DFT results

HSE06 on r2SCAN geometries gives an O atom (bonded to 4 In at 2.16 to 2.22 Å) in amorphous In2O3 (defect-free, quenched sample 6) (remark: such values missed their lab check; a learned potential made the glass) a quadrupole coupling C_Q of ¹⁷O of 1.90 MHz.